{"formula": "amorphous 1:2:1 indium-gallium-zinc oxide", "case": "O atom (bonded to 3 In and 1 Zn; 3.38 Å from the defect) at an O vacancy holding one H (charge -1; as H on metal; the missing O was bonded to 3 Ga; nearest metals In at 1.6 Å, Zn at 1.7 Å, In at 2.6 Å, Ga at 2.7 Å and Zn at 3.9 Å)", "xc": "LAK on r2SCAN geometries", "remark": "such values missed their lab check; a learned potential made the glass; metals trap two of the electrons, and in HSE06 such forms are almost never as stable as charge +1", "C_Q(¹⁷O) [MHz]": -2.23}